First-principles data

We ran LAK on r2SCAN geometries on an In atom (bonded to 5 O; 3.96 Å from the defect) at interstitial H (charge -1; as a hydroxyl; nearest metals Zn at 2.3 Å, In at 2.5 Å, In at 2.7 Å, In at 2.8 Å and In at 2.9 Å) in a-InZnO (In:Zn = 2:1) (remark: such values missed their lab check, which had only other elements; a learned potential made the glass; it may ionize in a larger cell; metals trap two of the electrons, and in HSE06 such forms are almost never as stable as charge +1) and found that its ¹¹⁵In quadrupole coupling C_Q (eQV_zz/h) is -146 MHz.

When an In atom (bonded to 4 O; to 5 O without the defect; 2.31 Å from the defect) at an O vacancy (charge +2; the missing O was bonded to 2 In and 2 Zn; nearest metals Zn at 2.1 Å, In at 2.2 Å, In at 2.3 Å, Zn at 2.4 Å and Zn at 3.2 Å) in amorphous 5:1:6 indium-gallium-zinc oxide is calculated with HSE06 on r2SCAN geometries (remark: such values missed their lab check, which had only other elements; a learned potential made the glass), the ¹¹⁵In quadrupole coupling C_Q (eQV_zz/h) is -230 MHz.